First-principles data

| Crystal | Symmetry | Case | experiment | Functional | Remark | Result |
|---|---|---|---|---|---|---|
| MnFeCo3Ni3 | P-4m2 | - | - | SevenNet-0 (machine-learned potential) | without LO-TO splitting | maximum zone-center phonon frequency (no LO-TO splitting) 276 cm⁻¹ |
| t-ZrO2 | - | (110) plane strained biaxially by -0.75% | unstrained ZrO2 (tetragonal, P42/nmc): band gap = 5.8 eV | GW (G₀W₀@PBE) | - | calculated band gap 5.46 eV |
| MgGeN2 | P3m1 | - | - | PET-MAD-S 1.6 (machine-learned potential) | without LO-TO splitting | maximum zone-center phonon frequency (no LO-TO splitting) 851 cm⁻¹ |
| ordered BaHg0.5Zn0.5O2 | No. 123 | - | - | MACE-MPA-0 (machine-learned potential) | - | volume per atom 19.4 Å³ per atom |
| SeCl4 | P212121 | - | - | TASK | doubtful | CBM effective mass 1.98 m₀ |
| CO2 | No. 180 | at 6 GPa | - | optB88-vdW | - | calculated minimum direct band gap 6.491 eV |
| ruthenium selenide RuSe2 | No. 58 | - | - | DFT-PBEsol | - | bulk elastic modulus 150 GPa |
| alpha-FeF3 | - | - | ordered moment = 4.45 μB (rhombohedral, for Fe, neutron diffraction) | HSE03 | - | largest single-site spin moment (m_max) 4.130 μ_B |